Simulation summary

According to SCAN, MgCd2ZnTe4 (#25) has a hole mass (harmonic mean over directions) of 0.259 m_e.
At the PBEsol level, Sr2YBiO2Te3 (#8) shows a hole mass (harmonic mean over directions) of 0.534 m_e.
According to r2SCAN+D3(BJ), OF2 (Pnma) (remark: doubtful: the pseudopotential, basis or grid may have caused an error) has a hole mass (harmonic mean over directions) of 4.802 m_e.
According to rVV10, C16H11N3 (P-1) (at 4 GPa) (remark: doubtful: the cell isn't fully relaxed) has a hole mass (harmonic mean over directions) of 1.469 m_e.
According to PBEsol, ScAlTa2O8 (P2) has a hole mass (harmonic mean over directions) of 1.885 m_e and a median energy of the optical transitions of 7.907 eV.
At the r²SCAN level, BaSrPb4O6 (#38) (on the lattice of BaSrSn4O6) shows a hole mass (harmonic mean over directions) of 0.584 m_e.
At the rev-vdW-DF2 level, PtSSe (P63mc) (on the lattice of HfSSe) shows a hole mass (harmonic mean over directions) of 1.569 m_e, an elastic constant C11 of 122.8 GPa, an elastic constant C12 of 32.32 GPa, an elastic constant C13 of 0.30 GPa and an elastic constant C33 of -1.67 GPa.
At the r²SCAN level, FrK2NbO4 (#121) (+4.5% shear strain between [110] and [001]) shows a hole mass (harmonic mean over directions) of 2.946 m_e, an energy relative to the unstrained cell of 1.500 meV/atom and a shear stress of 0.525 GPa.
According to MS2, C4H3Cl2NS (#14) (at 3 GPa) has a hole mass (harmonic mean over directions) of 1.970 m_e.
At the r2SCAN+rVV10 level, NaYSn2O6 (#123) (on the lattice of NaLaSn2O6) shows a hole mass (harmonic mean over directions) of 1.693 m_e.
At the r²SCAN level, HfZr3Se12 (#8) (-1.5% uniaxial strain along [010]) shows a hole mass (harmonic mean over directions) of 0.504 m_e.
According to PBEsol, SrGeSe2 (#26) (on the lattice of SrSnSe2) has a hole mass (harmonic mean over directions) of 0.418 m_e.
According to MS-B86bl, Cd2GeSiN4 (#121) (+1.5% biaxial strain in the (001) plane) has a hole mass (harmonic mean over directions) of 1.533 m_e.
According to PBEsol, CdS (cadmium sulfide) (#160) has a hole mass (harmonic mean over directions) of 0.319 m_e. Experimentally, CdS (P63mc) has a hole mass of 0.8 m_e (density-of-states).
At the PBEsol level, MgZnTe2O8 (#3) (remark: doubtful) shows a hole mass (harmonic mean over directions) of 4.664 m_e.
At the r²SCAN level, CdGaSbSe (#160) shows a hole mass (harmonic mean over directions) of 0.097 m_e, a shear modulus (Hill average) of 24.74 GPa, a Young's modulus (Hill average) of 64.07 GPa, an elastic constant C11 of 89.67 GPa and an elastic constant C12 of 33.43 GPa.
At the r2SCAN+D3(BJ) level, Mo4SSe6Te (#8) shows a hole mass (harmonic mean over directions) of 1.018 m_e.
According to r2SCAN+D4, Li6UO6 (hexalithium uranate) (#166) (+2% biaxial strain in the (0001) plane) (remark: doubtful) has a hole mass (harmonic mean over directions) of 2.503 m_e.
At the r²SCAN level, MgAgAlSe3 (#8) (-2% uniaxial strain along [010]) shows a hole mass (harmonic mean over directions) of 0.924 m_e, an energy relative to the unstrained cell of 1.823 meV/atom and a uniaxial stress, positive in tension of -1.157 GPa.
According to r²SCAN, SiC (P3m1) (+2.25% shear strain between [11-20] and [0001]) has a hole mass (harmonic mean over directions) of 0.585 m_e, a median energy of the optical transitions of 7.995 eV, an energy relative to the unstrained cell of 2.844 meV/atom and a shear stress of 3.921 GPa. Experimentally, unstrained SiC (α, P63mc) has a hole mass of 1 m_e (weighted average).
According to LDA, C8H12O4 (#2) (at 2 GPa) (remark: doubtful) has a hole mass (harmonic mean over directions) of 2.181 m_e.
At the HSE06 level, NiCu2Mn2O6 (#146) shows a hole mass (harmonic mean over directions) of 1.346 m_e and a largest spin moment on one atom of 3.140 μB.
At the r²SCAN level, Al4PAsSb2 (I-42m) shows a hole mass (harmonic mean over directions) of 0.259 m_e.
At the PBEsol level, PbMgLa2O5 (#71) (on the lattice of BaMgLa2O5) shows a hole mass (harmonic mean over directions) of 0.939 m_e.